DFT results

Crystal; Space group; Method; RPBE-calculated oxygen adsorption energy ΔE_O* [eV]
(130)-oriented Nb3CP surface; No. 63; RPBE; -1.623